First-principles data

At the r2SCAN with HSE06 band edges level, a N substitutional on Se (NSe) in rhombohedral ordered ZnSe₀.₂₅S₀.₇₅ (#160) shows a transition level above valence band (0/-1) of 0.13 eV and a transition level below conduction band (0/-1) of 2.59 eV.
According to r2SCAN with HSE06 band edges, C on N's site in Mg3BN3 (P63/mmc) (site 4e at 0 0 0.08) (remark: further charges may be stable) has a transition level above valence band (0/-1) of 0.89 eV and a transition level below conduction band (0/-1) of 1.65 eV.